BaHg6In14Se14 in P-6 by r²SCAN+rVV10 → ΔHf -0.53 eV atom⁻¹
bismuth gallium oxide BiGaO3 in R3c by r2SCAN → ΔHf -1.65 eV atom⁻¹
gadolinium silver gallium oxide Gd8AgGa7O24 in P21/c by r2SCAN → ΔHf -2.78 eV atom⁻¹
intermetallic Ni2Au3Zn2Ga in P4/mmm by r2SCAN → ΔHf -0.22 eV atom⁻¹
cesium gold iodide Cs5AuI4 in C2/m by r²SCAN+rVV10 → ΔHf -1.49 eV atom⁻¹
Ta2Co2GeSi in I-42d by r2SCAN → ΔHf -0.55 eV atom⁻¹
cadmium carbodiimide in R-3m by r2SCAN → ΔHf -0.02 eV atom⁻¹
cesium rhodium gold germanide CsRhAuGe2 in F222 by r2SCAN → ΔHf -0.27 eV atom⁻¹
Y2PtTe2 in R-3m by r2SCAN → ΔHf -1.21 eV atom⁻¹
CaLaTl2 in Fm-3m by r2SCAN → ΔHf -0.55 eV atom⁻¹
tantalum tungsten boride Ta2WB2 in Pmmn by r2SCAN → ΔHf -0.71 eV atom⁻¹
scandium zirconium molybdenum nitride Sc2Zr9MoN12 in C2/m by PBEsol → ΔHf -1.84 eV atom⁻¹
sodium zirconium bismuth nitride Na2Zr10Bi2N5 in I-4m2 by r2SCAN → ΔHf -1.17 eV atom⁻¹
intermetallic NaLi2Co4Ga5 in P4/nmm by r²SCAN+rVV10 → ΔHf -0.17 eV atom⁻¹
potassium triniobate in Cmcm by HSE06 → ΔHf -2.72 eV atom⁻¹
nickel zinc tin germanide Ni12Zn9Sn2Ge in Pmm2 by r2SCAN → ΔHf -0.21 eV atom⁻¹
Hf5Ta2C6O2 in P-3m1 by r2SCAN → ΔHf -1.47 eV atom⁻¹
potassium selenide KSe2 in I4/mcm by r²SCAN+rVV10 → ΔHf -0.69 eV atom⁻¹
rhodium tin boride Rh6Sn5B2 in P-62m by r2SCAN → ΔHf -0.47 eV atom⁻¹
CaSi2S5 in I-42d by r2SCAN → ΔHf -1.15 eV atom⁻¹
orthorhombic germanium(II) sulfide in Pnma by r2SCAN → ΔHf -0.18 eV atom⁻¹ [lab value: formation enthalpy = -69 kJ/mol (orthorhombic)]
RbGe4Nb16Te16 in P4/m by r²SCAN+rVV10 → ΔHf -0.62 eV atom⁻¹
gallium aluminum phosphide GaAl3P4 in P63mc by HSE06 → ΔHf -0.68 eV atom⁻¹
SmTiO2N in P21 by r2SCAN → ΔHf -2.98 eV atom⁻¹